Computed values

With LDA, we obtain for BiGaSn5In in P4/mmm a computed bandgap energy of 0.00 eV.
Calculations on Ga6In5AlO18 in P1 with r2SCAN yield a computed bandgap energy of 2.50 eV.
Calculations on NbFr2SeBr5 in I4mm with TM yield a computed bandgap energy of 1.44 eV.
With HSE06, we obtain for the (0 1 0) facet of InAgSeTe in Cc (13.3 Å slab) a computed bandgap energy of 1.60 eV.